Compound; Case; Theory; Remark; Result
isolated neutral Mo–Ag diatomic system; lowest electronic state obtained, classical binary collision, repulsive part of the potential only, energy in the centre-of-mass frame; scalar-relativistic LDA; not checked against measurements; "momentum-transfer cross section (at 100 eV) 4.79 Å²; momentum-transfer cross section (at 300 eV) 3.10 Å²; momentum-transfer cross section (at 1000 eV) 1.80 Å²; momentum-transfer cross section (at 3000 eV) 0.979 Å²"
an isolated pair of neutral Cl and Sc atoms; lowest electronic state found, classical scattering by the repulsive part of the potential, by centre-of-mass energy; scalar-relativistic MP2; not checked against measurements; "momentum-transfer cross section (at 100 eV) 3.38 Å²; momentum-transfer cross section (at 300 eV) 1.97 Å²; momentum-transfer cross section (at 1000 eV) 0.910 Å²; momentum-transfer cross section (at 3000 eV) 0.399 Å²"
isolated neutral Rb–Ba diatomic system; lowest electronic state obtained, classical binary collision, repulsive part of the potential only, energy in the centre-of-mass frame; scalar-relativistic MP2; "not checked against measurements; less sure, as one determinant describes the pair poorly"; momentum-transfer cross section (at 3000 eV) 1.00 Å²
an isolated pair of neutral F and Si atoms; lowest electronic state found, classical scattering by the repulsive part of the potential, by centre-of-mass energy; scalar-relativistic r2SCAN; not checked against measurements; "momentum-transfer cross section (at 100 eV) 2.08 Å²; momentum-transfer cross section (at 300 eV) 1.17 Å²; momentum-transfer cross section (at 1000 eV) 0.477 Å²; momentum-transfer cross section (at 3000 eV) 0.191 Å²"
an isolated pair of neutral V and Cd atoms; lowest electronic state found, classical scattering by the repulsive part of the potential, by centre-of-mass energy; scalar-relativistic r2SCAN; not checked against measurements; "momentum-transfer cross section (at 100 eV) 4.30 Å²; momentum-transfer cross section (at 300 eV) 2.59 Å²; momentum-transfer cross section (at 1000 eV) 1.40 Å²; momentum-transfer cross section (at 3000 eV) 0.730 Å²"
an isolated pair of neutral H and Sb atoms; lowest electronic state found, classical scattering by the repulsive part of the potential, by centre-of-mass energy; scalar-relativistic PBE0; not checked against measurements; "momentum-transfer cross section (at 100 eV) 1.18 Å²; momentum-transfer cross section (at 300 eV) 0.550 Å²; momentum-transfer cross section (at 1000 eV) 0.204 Å²; momentum-transfer cross section (at 3000 eV) 0.0654 Å²"
an isolated pair of neutral B and K atoms; lowest electronic state found, classical scattering by the repulsive part of the potential, by centre-of-mass energy; scalar-relativistic r2SCAN; not checked against measurements; "momentum-transfer cross section (at 100 eV) 2.06 Å²; momentum-transfer cross section (at 300 eV) 1.04 Å²; momentum-transfer cross section (at 1000 eV) 0.403 Å²; momentum-transfer cross section (at 3000 eV) 0.150 Å²"
isolated neutral Ne–Y diatomic system; lowest electronic state obtained, classical binary collision, repulsive part of the potential only, energy in the centre-of-mass frame; scalar-relativistic MP2; "not checked against measurements; less sure, as one determinant describes the pair poorly"; "momentum-transfer cross section (at 100 eV) 3.13 Å²; momentum-transfer cross section (at 300 eV) 1.78 Å²; momentum-transfer cross section (at 1000 eV) 0.892 Å²; momentum-transfer cross section (at 3000 eV) 0.402 Å²"
isolated neutral Zn–In diatomic system; lowest electronic state obtained, classical binary collision, repulsive part of the potential only, energy in the centre-of-mass frame; scalar-relativistic LDA; not checked against measurements; "momentum-transfer cross section (at 100 eV) 4.40 Å²; momentum-transfer cross section (at 300 eV) 2.83 Å²; momentum-transfer cross section (at 1000 eV) 1.53 Å²; momentum-transfer cross section (at 3000 eV) 0.814 Å²"
isolated neutral Rb–I diatomic system; lowest electronic state obtained, classical binary collision, repulsive part of the potential only, energy in the centre-of-mass frame; scalar-relativistic CCSD(T); not checked against measurements; "momentum-transfer cross section (at 100 eV) 5.91 Å²; momentum-transfer cross section (at 300 eV) 3.53 Å²; momentum-transfer cross section (at 1000 eV) 1.88 Å²; momentum-transfer cross section (at 3000 eV) 0.985 Å²"
an isolated pair of neutral Ge and Br atoms; lowest electronic state found, classical scattering by the repulsive part of the potential, by centre-of-mass energy; scalar-relativistic LDA; not checked against measurements; "momentum-transfer cross section (at 100 eV) 4.03 Å²; momentum-transfer cross section (at 300 eV) 2.48 Å²; momentum-transfer cross section (at 1000 eV) 1.38 Å²; momentum-transfer cross section (at 3000 eV) 0.720 Å²"
isolated neutral H–In diatomic system; lowest electronic state obtained, classical binary collision, repulsive part of the potential only, energy in the centre-of-mass frame; scalar-relativistic MP2; not checked against measurements; "momentum-transfer cross section (at 100 eV) 1.11 Å²; momentum-transfer cross section (at 300 eV) 0.531 Å²; momentum-transfer cross section (at 1000 eV) 0.196 Å²; momentum-transfer cross section (at 3000 eV) 0.0627 Å²"
isolated neutral He–Cr diatomic system; lowest electronic state obtained, classical binary collision, repulsive part of the potential only, energy in the centre-of-mass frame; scalar-relativistic Hartree-Fock; not checked against measurements; "momentum-transfer cross section (at 100 eV) 1.25 Å²; momentum-transfer cross section (at 300 eV) 0.575 Å²; momentum-transfer cross section (at 1000 eV) 0.221 Å²; momentum-transfer cross section (at 3000 eV) 0.0723 Å²"
isolated neutral Si–Lu diatomic system; lowest electronic state obtained, classical binary collision, repulsive part of the potential only, energy in the centre-of-mass frame; scalar-relativistic ωB97M-V; not checked against measurements; "momentum-transfer cross section (at 100 eV) 3.93 Å²; momentum-transfer cross section (at 300 eV) 2.39 Å²; momentum-transfer cross section (at 1000 eV) 1.22 Å²; momentum-transfer cross section (at 3000 eV) 0.619 Å²"
isolated neutral Ar–Te diatomic system; lowest electronic state obtained, classical binary collision, repulsive part of the potential only, energy in the centre-of-mass frame; scalar-relativistic Hartree-Fock; not checked against measurements; "momentum-transfer cross section (at 100 eV) 4.87 Å²; momentum-transfer cross section (at 300 eV) 2.86 Å²; momentum-transfer cross section (at 1000 eV) 1.43 Å²; momentum-transfer cross section (at 3000 eV) 0.691 Å²"
an isolated pair of neutral I and Bi atoms; lowest electronic state found, classical scattering by the repulsive part of the potential, by centre-of-mass energy; scalar-relativistic ωB97M-V; not checked against measurements; "momentum-transfer cross section (at 100 eV) 6.43 Å²; momentum-transfer cross section (at 300 eV) 4.15 Å²; momentum-transfer cross section (at 1000 eV) 2.40 Å²; momentum-transfer cross section (at 3000 eV) 1.33 Å²"